First-principles data

compound & symmetry & case & theory & remark & result \\
\hline
Ge1 Pd1 Pt3 Si3 & #6 & uniaxial strain ε = -1% along [010] & r²SCAN & - & lattice constant a 5.674 Å; lattice constant b 3.559 Å; lattice constant c 6.067 Å; density 11.50 g/cm³; mean distance to the nearest neighbour 2.434 Å; shortest distance from Pt to its first shell of neighbours 2.411 Å \\
Al1 As3 Ti2 & #187 & - & PET-OMat-S (machine-learned potential) & - & elastic constant C11 142.5 GPa; elastic constant C12 52.77 GPa; elastic constant C13 82.16 GPa; elastic constant C33 156.8 GPa; elastic constant C44 -47.02 GPa \\
Al2 O8 Ta1 V1 & #8 & - & GGA-PBEsol & without LO-TO splitting & highest zone-center phonon 983 cm⁻¹ \\
As1 Mg3 P1 & #67 & -3% isotropic strain within the (100) plane & GGA-PBE & - & volume 21.9 Å³ per atom \\